First-principles data

r²SCAN+rVV10 run on unsupported 8-cation-layer (011) slab cleaved from ferroelectric o-HfO₂ (Pca21), polar c axis, 1×2 supercell, 1 F⁻ adsorbed on the positive surface and as many O replaced by F on the negative surface per 74 Å² cell (remark: not checked against measurements) finished: mean bond length of F bound to 1 cation (at the polarization's negative face) = 1.91 Å, mean Bader charge of F bound to 1 cation (at the polarization's negative face) = -0.70 e, average bond length d_avg of O coordinated to 2 metal atoms at the surface with negative polarization charge = 2.00 Å, mean atoms-in-molecules (AIM) charge per O atom bonded to 2 cations at the negative (P−) polar face = -1.28 e, average bond length d_avg of O coordinated to 3 metal atoms at the surface with negative polarization charge = 2.10 Å, mean atoms-in-molecules (AIM) charge per O atom bonded to 3 cations at the negative (P−) polar face = -1.30 e
ωB97X-D3(BJ) run on gaseous Ni(NH2)⁺, triplet, cation of: amidonickel finished: harm. freq. (mode 1/6, ascending) = 579 1/cm, harm. freq. (mode 2/6, ascending) = 634 1/cm, harm. freq. (mode 3/6, ascending) = 652 1/cm, harm. freq. (mode 4/6, ascending) = 1579 1/cm, harm. freq. (mode 5/6, ascending) = 3501 1/cm, harm. freq. (mode 6/6, ascending) = 3590 1/cm
ωB97M-V//PBE0-D3(BJ) run on gas-phase reaction In(NH2)2(NMe2) → In(NH2)(NMe2) + NH2 (remark: not checked against measurements) finished: bond dissociation enthalpy (BDE) at 298 K = 302.9 kJ mol⁻¹, Gibbs free energy of reaction at 298 K and 1 bar = 255 kJ mol⁻¹, Gibbs free energy of reaction at 500 K and 1 bar = 222 kJ mol⁻¹, Gibbs free energy of reaction at 700 K and 1 bar = 189 kJ mol⁻¹
r²SCAN run on low-density amorphous InGaZnO₄ (4.75 g/cm³), In atom (bonded to 4 O and 1 H; to 5 O without the defect; 1.99 Å from the defect) at an O vacancy holding one H (charge +1; as H on metal; the missing O was bonded to 2 In and 1 Ga; nearest metals Ga at 1.9 Å, In at 2.1 Å, In at 2.5 Å, Ga at 3.3 Å and In at 3.7 Å) (remark: not checked against measurements; a learned potential made the glass; without the cell's charged background, about 0.2 eV higher per unit of positive charge; with the core hole its sign may differ) finished: initial-state In 1s core-level binding energy shift relative to the In average in the defect-free film = 1.29 eV, initial-state ΔBE(In 1s) vs. the same atom without the defect = 0.79 eV
r²SCAN-D4//ωB97X-D3(BJ) run on vapor-phase ligand metathesis of AlF₃ with TiCl₄ giving AlClF₂ and TiCl₃F (remark: not checked against measurements) finished: molar reaction enthalpy ΔrH at T = 298 K = -3.1 kJ mol⁻¹
HSE06 run on alpha-Sb₂Te₃, Taᵢ defect, atoms exchanged with reservoirs of the pure elements (remark: an unsure finite-size correction; a lower state may be missing; a hybrid suits this metal reservoir poorly; not checked against measurements) finished: formation energy (EF = Eg/2) = 1.72 eV, ground-state defect charge for EF − EV = Eg/2 = 3 e, formation energy at the VBM for charge state +3 = 1.07 eV, formation energy at the VBM for charge state -1 = 2.16 eV
r²SCAN-D4//ωB97X-D3(BJ) run on dissociative (e,2e) reaction of gas-phase GeHFCl leading to neutral GeFCl and the H⁺ ion (remark: not checked against measurements) finished: thermodynamic threshold energy at 0 K = 14.89 eV
PBEsol + dilute-defect thermodynamics run on Mo5Si3 (space group I4/mcm), Mo vacancy, the 4b Mo site (remark: not checked against measurements) finished: effective E_f of the defect in stoichiometric material at low T = 1.22 eV
PBE0-D3(BJ)/SMD//B3LYP-D4 run on the aqueous oxidation of the Ge-Sn bond of GeF3-SnH3 (a cluster model of GeSn) by peracetic acid, 3 further explicit waters, etchant at 1 mol/L, multistep oxidation (remark: this method missed its lab check) finished: largest free energy barrier at 25 °C measured from the reactants or any preceding on- or off-pathway minimum = 83.0 kJ mol⁻¹, base-10 logarithm of the per-bond Eyring rate in s⁻¹ at 25 °C and an etchant concentration of 1 mol L⁻¹ = -1.7
PBEsol on HSE06 geometries run on GaN, (Va(Ga)–B(Ga)) defect complex, charge -2, spin 1/2, about C1 symmetry, nucleus: Ga with 4 N at 1.93 to 1.99 Å, 1.99 Å from the atom with the most spin (remark: the isotropic part lacks core polarization) finished: isotropic hyperfine parameter a(⁶⁹Ga) = -76.8 MHz, anisotropic part (A∥ − a_iso)/2 of the ⁶⁹Ga hyperfine interaction = -1.03 MHz
r²SCAN run on Os (space group P6₃/mmc), freestanding 1.24-nm-diameter nanowire oriented along the [0001] direction, 37 atoms per unit cell (remark: this method missed its lab check on elements' work functions; magnetic here, unlike the bulk, perhaps spuriously) finished: work function = 4.99 eV
optB88-vdW//r²SCAN+rVV10 run on non-crystalline Al₂O₃ with 7.2 surface OH groups per square nanometer, reaction O-H* + Hf(MeCp)2Me(OMe) → O-Hf(MeCp)2(OMe)* + CH4 (Hf(MeCp)2Me(OMe) = methoxo(methyl)bis(methylcyclopentadienyl)hafnium), cell footprint 2.22 nm² (remark: r2SCAN+rVV10 missed its lab check on barriers; one patch of a glass that a learned potential made; the slab has a lower form) finished: apparent activation energy relative to the separated reactants = -0.88 eV
B2GP-PLYP-D3(BJ)//ωB97X-D3(BJ) run on gaseous SiF(NH2), name: amidofluorosilicon (remark: not checked against measurements) finished: vertical ionisation energy (VIE) = 9.69 eV, adiabatic ionization potential = 9.22 eV
RPBE//rev-vdW-DF2 run on decomposition of adsorbed RuF to Ru and F adatoms on Ru(0001) precovered with 11.8 × 10¹⁴ O atoms/cm², 1.02 nm² of surface per periodic cell (remark: the products may have a lower form, or attract; the top lies below the separated reactants or products) finished: Ea,rev (from separately adsorbed products) = -0.19 eV
r²SCAN-D4//ωB97X-D3(BJ) run on gas-phase ion-pair formation e⁻ + AlH3(PMe3) → AlH3⁻ + PMe3⁺ + e⁻ (remark: not checked against measurements) finished: thermodynamic threshold energy at 0 K = 8.19 eV
LAK + Boltzmann transport run on C54 TiSi2(001) with one adsorbed O atom per cell, 157 Å² surface cell, with a the shortest axis and c the longest (remark: the same calculation in r2SCAN missed its lab check on pure metals; the bare face reconstructs in this cell) finished: diffuse scattering fraction 1 - p (0 for specular scattering) = 0.573, thickness-normalized surface resistivity contribution, Δρ·t per surface, thick film, current-direction average = 9.37 μΩ cm nm, surface-scattering contribution to the resistivity–thickness product per surface, thick-film limit, current along [100] = 9.25 μΩ cm nm, surface-scattering contribution to the resistivity–thickness product per surface, thick-film limit, current along [010] = 9.51 μΩ cm nm, diffuse electron scattering cross section per defect = 48.0 Å², defect contribution to resistivity times film thickness, relative to the clean surface and normalized to 1 defect/nm² = 7.85 μΩ cm nm
r²SCAN run on YPdPb (space group P-62m), r2SCAN structure finished: vF (Fermi-surface average) = 5.21 ×10⁵ m/s
r²SCAN on r²SCAN+rVV10 geometries run on unsupported (001) nanosheet comprising 6 cationic layers of m-ZrO₂ (P21/c), pristine surfaces, 2D lattice optimized, areas of the initial as-cut cell (remark: not checked against measurements; the film left that phase as it relaxed, and what it became depends on the search) finished: slab energy in excess of the bulk crystal divided by the total area of both surfaces = 1.115 J m⁻², energy above the bulk monoclinic (P21/c) polymorph = 311.4 meV per cation, magnitude of the vacuum-level offset between the two faces = 0.00 eV
r²SCAN run on BP (space group F4̄3m), negative Frank partial dislocation, b = 1/3⟨111⟩, ξ = ⟨110⟩, SF plane (111), best core geometry from the search, dipole configuration under periodic boundary conditions, core spacing 13 Å (remark: not checked against measurements) finished: lower end of the bond-angle range at the B core = 89 °, widest bond angle at the boron core = 144 °, (ΔV/V_bulk)_min of the atomic Voronoi cells at the B core = -9.3 %, maximum change in atomic Voronoi volume relative to bulk at the B core = 21.6 %
r²SCAN run on a-InGaZnO (In:Ga:Zn = 2:1:3), Zn atom (bonded to 4 O; 2.93 Å from the defect) at interstitial H (charge +1; as a hydroxyl; nearest metals Zn at 2.3 Å, Zn at 2.3 Å, Zn at 2.7 Å, Zn at 2.7 Å and Ga at 2.8 Å) (remark: not checked against measurements; a learned potential made the glass; without the cell's charged background, about 0.2 eV higher per unit of positive charge; with the core hole its sign may differ) finished: initial-state Zn 1s core-level binding energy shift relative to the Zn average in the defect-free film = 0.18 eV, initial-state ΔBE(Zn 1s) vs. the same atom without the defect = -0.11 eV
PBEsol (partly with r²SCAN force constants) + T-matrix and Boltzmann transport run on diamond (C), H(C) defect, q = -1, spin moment 2 μB, H relaxed off-site, defect density 1e20 cm⁻³, without phonon-carrier scattering (remark: the same calculation in r2SCAN missed its lab check on dopants that give free carriers; leaves out scattering by the defect's spin or reorientation; from a small supercell, whose images affect the defect strongly) finished: mean phonon-defect scattering rate at 4 THz (force-constant perturbation only) = 0.38 ns⁻¹, mean phonon-defect scattering rate at 6 THz (force-constant perturbation only) = 2.6 ns⁻¹, mean phonon-defect scattering rate at 8 THz (force-constant perturbation only) = 38 ns⁻¹, mean phonon-defect scattering rate at 12 THz (force-constant perturbation only) = 56 ns⁻¹, mean phonon-defect scattering rate at 16 THz (force-constant perturbation only) = 140 ns⁻¹, mean phonon-defect scattering rate at 24 THz (force-constant perturbation only) = 93 ns⁻¹
HSE06-D3(BJ)//r²SCAN+rVV10 run on otherwise H-saturated Si(001)(2×1), reaction SiHCl3(g) → SiHCl2* + Cl* (dissociative adsorption; SiHCl2 goes to the Ge atom and Cl to the Si atom) at the two atoms of one dimer (bare Si and bare Ge), cell cross-section 2.36 nm² parallel to the surface (remark: not checked against measurements) finished: binding energy before reaction (negative if bound) = -0.54 eV, energy of the product relative to the separated reactants = -2.40 eV
PBEsol run on rock salt GaN with Dy on 8.33% of the cation sites, stress-free, one quasi-random Ga44Dy4N48 cell (remark: not checked against measurements) finished: a-axis lattice constant = 4.293 Å
scalar-relativistic r²SCAN run on neutral Ru atom interacting with a neutral Lu atom in vacuum, stationary Ru atom bombarded by Lu at the stated lab energy, classical treatment, repulsive wall only, lowest state found (remark: not checked against measurements) finished: nuclear contribution to the stopping cross section at 273 eV = 579 eV Å², nuclear contribution to the stopping cross section at 819 eV = 1190 eV Å², nuclear contribution to the stopping cross section at 2731 eV = 2370 eV Å², nuclear contribution to the stopping cross section at 8193 eV = 4040 eV Å²